hcp Ru(0001) / D023 Al3Zr(114) junction, stacking from bottom to top, 28:3 coincidence cell, strain ≤ 1.1%, close-packed rows rotated by 13° from one crystal to the next by r²SCAN + Landauer transport (remark: this method missed its lab check on sharp joins of pure metals; an idealized interface) → specific resistance 1.94 fΩ m², mean electron reflection probability for incidence from the lower Ru 83.3 %, mean backscattering probability for electrons from the upper Al₃Zr 26.2 %, Landauer conductance per unit area 0.2822 ×10¹⁵ S/m²
gaseous Co(mmp)3, mmp: 1-methoxy-2-methyl-2-propoxo by ωB97M(2)//PBE0-D3(BJ) (remark: a ground state's spin is unsure) → triplet energy relative to the quintet -17.6 kJ/mol, energy of the broken-symmetry singlet relative to the quintet -20.9 kJ/mol
the reaction AlO* → Al* + O* on Mo(321) by r²SCAN+rVV10//rev-vdW-DF2 (remark: the same calculation in rev-vdW-DF2 missed its lab check) → forward activation barrier from the adsorbed reactant 0.85 eV
Y2Ir3Ge5 (space group Ibam), r2SCAN structure, axes c < a < b by PBEsol → (ρ₀λ)_a, constant mean free path 31.8 ×10⁻¹⁶ Ω m², ρ₀λ product along b (constant mean free path approximation) 28.0 ×10⁻¹⁶ Ω m², (ρ₀λ)_c, constant mean free path 29.1 ×10⁻¹⁶ Ω m², ρ·λ (constant-MFP model, with ρ taken as 3/Tr σ) 29.6 ×10⁻¹⁶ Ω m²
aqueous cleavage of the Si-Cl bond of Si(OSiH3)3-Cl (a cluster model of SiO2 with leftover Cl) by HF, 3 additional explicit waters, etchant concentration 1 mol/L, associative mechanism, alternative to the lowest-energy path located by PBE0-D3(BJ)/SMD//B3LYP-D4 (remark: this method missed its lab check) → Gibbs energy of activation at 25 °C taken as the largest increase from the reactants or any preceding minimum 59.2 kJ/mol
H interstitial near the amorphous Al₂O₃/amorphous In₃GaZn₂O₈ interface, 5.3 Å deep in the amorphous In₃GaZn₂O₈ measured from interface #1, number of bonds: 1 to O for charge +1 e, 1 to In and 1 to Zn for charge -1 e by HSE06 (remark: one site in one model; one charge is only metastable; this method missed its lab check; includes rebonding) → configuration-coordinate difference ΔQ between the +1 and -1 charge states 15.3 amu^½ Å
an O vacancy holding one H in amorphous In-Ga-Zn oxide (In:Ga:Zn = 1:1:2), Fermi level at the conduction band minimum, against ½O2 and ½H2 by r2SCAN (remark: a learned potential made the glass; not checked against measurements) → σ of the defect formation energy E^f over all sampled sites for q = +1 0.35 eV
a-TiO₂ with an OH site density of 4.1 sites/nm², reaction [C6H5N]H* + Ru(EtCp)2 → [C6H5N]Ru(EtCp)* + EtCpH (Ru(EtCp)2 = bis(ethylcyclopentadienyl)ruthenium) at a full inhibitor layer of aniline (bound by aniline + OH* → C6H6N* + H2O; 2.7 per nm²), less one molecule per cell,, 1.46 nm² periodic slab, gas held at 10 Pa by transition-state theory on rev-vdW-DF2//r²SCAN+rVV10 (remark: not checked against measurements; an unconfirmed saddle; one patch of a glass that a learned potential made; the separated products may be too high; with estimated vibrations) → log10 of the net rate per site in s⁻¹ at 150 °C, ignoring competing reactions -15.4, log10 of the net rate per site in s⁻¹ at 250 °C, ignoring competing reactions -12.6, log10 of the net rate per site in s⁻¹ at 350 °C, ignoring competing reactions -10.6
elementary step CH₃C(C)CH₂* + * → CH₃C(C)CH* + H* on Rh(111) by RPBE//rev-vdW-DF2 (remark: not checked against measurements) → energy of reaction with all species adsorbed separately 0.07 eV
3C-SiC, Si-site Mn (Mn(Si)), energetically preferred configuration in each charge state by HSE06 (remark: not checked against measurements) → (1+/0) level relative to the valence band maximum 1.16 eV, pressure coefficient of ε(+1/0) − E_V 11 meV/GPa, pressure dependence of the (+1/0) level depth below E_C, d(E_C − E_T)/dP -14 meV/GPa
amorphous InGaZnO4 of low density (5.24 g/cm³), O atom (bonded to 2 In and 1 Zn; 4.00 Å from the defect) at an O vacancy holding two H (charge +2; as one H on metal and a hydroxyl; the missing O was bonded to 2 Ga and 1 Zn; nearest metals Ga at 1.8 Å, Zn at 2.0 Å, Ga at 2.7 Å, Zn at 3.1 Å and Zn at 3.6 Å) by r2SCAN (remark: not checked against measurements; a learned potential made the glass; without the cell's charged background, about 0.2 eV higher per unit of positive charge; with the core hole its sign may differ) → O 1s binding energy shift in the initial-state approximation, relative to the O mean in the pristine film -0.34 eV, defect-induced initial-state shift in the O 1s binding energy of the same atom 0.10 eV
adlayer of Cp on Ni/Si-terminated NiSi(010) (axes b < a < c), lateral cell area: 1.16 nm² by rev-vdW-DF2 → work function at a coverage of 3.5 per nm² 3.54 eV, Δq_Bader per adsorbate (mean, negative for electron gain) at 3.5 nm⁻² -1.31 e
Cu at the Σ3(111)[11̄0] symmetric tilt CTB of fcc Ir, substitutional (Ir replaced), solute loading 1.3 atoms per nm² by PBEsol + SOC + Landauer transport (remark: the same calculation in r2SCAN missed its lab check on pure metals' clean boundaries; may not be converged) → solute contribution to the specific grain boundary resistance 0.096 fΩ m², specific resistance 0.234 fΩ m², average reflection probability R 29.8 %, Landauer conductance per unit area 1.273 ×10¹⁵ S/m²
Cr adatom on a free-standing 1T-HfS₂ monolayer containing a single top-layer S vacancy, activated state for permeation through the membrane by r²SCAN+rVV10 (remark: the spin state depends on the k-mesh) → Hirshfeld moment on Cr 4.24 μ_B, total magnetic moment 6 μ_B
perovskite-type SrTiO₃ in which zirconium replaces 1 of the titanium atoms in 4 formula units, (001) film biaxially strained by -3%, space group P4, axes a_pc ≤ b_pc, single-domain state at 0 K, mechanically clamped by r²SCAN+rVV10 with PBEsol's Born charges and ε∞ (remark: this method missed its lab check; for one orientation of the dopants; the cell is polar, so this may be a frozen ferroelectric's response; r2SCAN+rVV10 missed a lab check of how strain shifts anatase's soft mode; omits the quantum motion that keeps real SrTiO3 non-polar) → induced polarization along the film normal at E = 1 MV/cm (softer bias polarity) 3.67 μC cm⁻², out-of-plane W_st at 1 MV/cm (softer field polarity) 1.85 J/cm³
β-Ga₂O₃ (space group C2/m), N–N complex (N(O)–N(O)), energetically preferred configuration in each charge state by HSE06 (remark: not checked against measurements) → P_min (q = +2, E_F at VBM), lowest principal value of the elastic dipole tensor P_ij (P > 0 for expansion) -1.7 eV, elastic dipole tensor, middle principal component, q = +2, E_F at VBM, positive if the defect expands the lattice 10.3 eV, largest principal value of the elastic dipole tensor in charge state +2 with the Fermi level at the VBM (positive for lattice expansion) 15.6 eV
reaction of adsorbed cyclo[C(C(CH)(CH₃))CHCHC(CH₃)(O)CHCH] with adsorbed O to adsorbed cyclo[C(C(CH)(CH₃))CCHC(CH₃)(O)CHCH] and OH on Ru(101̄1) by RPBE//rev-vdW-DF2 → activation barrier with respect to the separately adsorbed reactants 1.63 eV
Hf₀.₅Zr₀.₅O₂ in the polar orthorhombic Pca2_1 phase, (111) film, +2% epitaxial strain, one Hf₁₆Zr₁₆O₆₄ SQS supercell by r²SCAN+rVV10 → average AIM (Bader) charge of Hf 2.74 e, average AIM (Bader) charge of Zr 2.69 e, average AIM (Bader) charge of O -1.36 e
net ALD reaction Ta(CH₃O)₅(g) + 2/3 Si₃H₈(g) → TaSi₂(s) + 61/6 H₂(g) + 5 CO(g) by r²SCAN+rVV10//rev-vdW-DF2 (remark: this method missed its lab check, putting depositions too far uphill) → ΔE_elec of reaction 11.01 eV, reaction free energy at 200 °C with each gas at 1 bar 1.04 eV, reaction free energy at 300 °C with each gas at 1 bar -0.63 eV, reaction free energy at 400 °C with each gas at 1 bar -2.30 eV
the gas-phase reaction CoCp(CO) + C6H5OH → CoH(OC6H5)Cp(CO), second reactant: a molecular model of a phenolic hydroxyl; surface modeled: an oxidised carbon mask, or a resist by ωB97M-V//ωB97X-D3(BJ) (remark: not checked against measurements) → 298 K reaction enthalpy 25.2 kJ/mol, reaction Gibbs energy Δ_rG at 100 °C and 1 bar 100.0 kJ/mol, reaction Gibbs energy Δ_rG at 200 °C and 1 bar 121.0 kJ/mol, reaction Gibbs energy Δ_rG at 300 °C and 1 bar 142.0 kJ/mol, reaction Gibbs energy Δ_rG at 400 °C and 1 bar 162.9 kJ/mol
Mn/Cl/Si(100)-(2×1) (single Mn adatom, one Cl per dimer atom) by HSE06//r²SCAN+rVV10 (remark: the same calculation in r2SCAN+rVV10 missed its lab check on barriers; the adatom is metastable, as it's lower once it enters or rearranges the surface; it may sink or react before it hops; may depend on the cell and k-mesh; assumes that the spin changes freely along the path) → lowest-barrier direction's hop activation energy 0.670 eV
a free-standing (001) film of 6 cation layers cut from monoclinic (P21/c) ZrO2, with 1 H2O taken up on each face per 27 Å² cell by r²SCAN+rVV10 (remark: the same calculation in HSE06 missed its lab check; sensitive to the arrangement of H; the k-mesh can miss a band edge) → E_vac − E_VBM(bulk) averaged over both surfaces 7.07 eV
the aqueous cleavage of the Si-Si bond of Si(SiH3)2(OH)-SiH3 (a cluster model of silicon) by F⁻, 4 further explicit waters, etchant at 1 mol/L, associative path by ωB97M-V/SMD//B3LYP-D4 (remark: this method missed its lab check; the change with temperature is unreliable) → Gibbs energy of activation at 80 °C taken as the largest increase from the reactants or any preceding minimum 73.9 kJ/mol, log10 of the reaction rate per bond in 1/s from the Eyring equation at 80 °C with 1 M etchant 1.9
Hf₀.₅Zr₀.₅O₂ in the polar orthorhombic Pca2_1 structure with Al replacing 3.12% and Ga replacing 3.12% of the cations, charge-balanced by vacancies on 1.56% of the O sites, zero external stress, single Hf₁₅Zr₁₅AlGaO₆₃ SQS cell, concerted ferroelectric switching via tetragonal geometry by PBEsol (remark: not checked against measurements; the tetragonal structure is distorted) → ferroelectric switching barrier 45.0 meV per formula unit, reaction energy of polarization switching, E_final − E_initial, without dopant rearrangement 32.9 meV per formula unit, P_sp (half the switching charge along c) 45.6 μC cm⁻²